{"formula": "Cs3H2F", "sg": "Immm", "case": "+1.5% biaxial strain in the (001) plane, other dimensions held", "xc": "r2SCAN", "static k value": 10.2}
{"formula": "SrV2PdS8", "sg": "P-3", "xc": "r2SCAN+D3(BJ)", "remark": "doubtful", "static k value": 25.6}
{"formula": "Al2CuLiS4", "sg": "I-4, No. 82", "case": "on the lattice of LiCuAl2Se4", "xc": "r2SCAN", "static k value": 9.3}
{"formula": "ordered Mg0.75Cd0.25As2", "sg": "C222, No. 21", "xc": "PBEsol", "remark": "doubtful", "static k value": 16.7}
{"formula": "CdMg4SSe4", "sg": "I-4m2", "xc": "r2SCAN", "static k value": 7.2}
{"formula": "CsSnF2Br", "sg": "Cm", "case": "+1.5% uniaxial strain along [010]", "xc": "PBEsol", "static k value": 13.2}
{"formula": "LaAgCdP2", "sg": "P3m1", "xc": "PBEsol", "remark": "doubtful", "static k value": 26.3}
{"formula": "Al4ZnAs4S", "sg": "R3m, No. 160", "xc": "r2SCAN", "static k value": 10.2}